Simulation summary

| Formula | Space group | Case | Method | Result |
|---|---|---|---|---|
| Cs₂SrZn₂Se₃S | Cm | - | DFT (PBEsol) | theoretical minimum direct energy gap 1.804 eV |
| Cs₃Au₂I | Immm | -3% strain applied along the [001] axis | r2SCAN meta-GGA | cell volume per atom 51.6 A^3/atom |